BaHOBr (010) surface [Pnma], 8.6 Å film by HSEsol+SOC -> conduction band minimum below the vacuum level 1.66 eV
BaYAgSe3 (110) surface [Cmcm], 4.0 Å film by HSE12s -> conduction band minimum below the vacuum level 3.16 eV
AgHS [Aem2], sheet, 4 layers by r2SCAN+rVV10 -> conduction band minimum below the vacuum level 3.45 eV
CuSnBiTe3 (110) surface [P21/m], 7.7 Å film by BEEF-vdW -> conduction band minimum below the vacuum level 4.14 eV
IrF4 [Fdd2], (010) surface, 11.9 Å film by DFT-HSE06 -> conduction band minimum below the vacuum level 6.73 eV
HgAsP (11-20) surface [R3m], 5.1 Å film by DFT-PBEsol -> conduction band minimum below the vacuum level 3.95 eV
SrMg2O3 (100) surface [Immm], 6.7 Å film by DFT-PBEsol -> conduction band minimum below the vacuum level 2.17 eV
Co2MoSi3 (11-20) surface [R3m], 9.5 Å film by DFT-r2SCAN -> conduction band minimum below the vacuum level 4.66 eV
CaPS3 [R-3], two-dimensional crystal, 2 layers by HISS -> conduction band minimum below the vacuum level 3.51 eV
Li2S (lithium sulfide) [P63/mmc], (11-20) face, 3.9 Å film by DFT-r2SCAN -> conduction band minimum below the vacuum level 1.36 eV
RbAlO2 (rubidium aluminate) [I-42d], (110) face, 15.8 Å film by DFT-HSE06 -> conduction band minimum below the vacuum level 1.17 eV
Y2CS (11-20) surface [P63/mmc], 7.3 Å film by DFT-r2SCAN -> conduction band minimum below the vacuum level 2.11 eV
ordered Hf0.8Zr0.2Se2 [C2/m], two-dimensional crystal, 2 layers by r2SCAN+D3(BJ)-ATM -> conduction band minimum below the vacuum level 5.03 eV
MgMn2O8 [P-3m1], two-dimensional crystal, 1 layer by HSEsol -> conduction band minimum below the vacuum level 6.35 eV
BiGaO3 (11-20) surface [R-3], 5.2 Å film by DFT-PBEsol -> conduction band minimum below the vacuum level 3.36 eV
ordered Ga0.8Al0.2As0.8Sb0.2 (11-20) surface [R3m], 8.1 Å film by r2SCAN+rVV10 -> conduction band minimum below the vacuum level 4.00 eV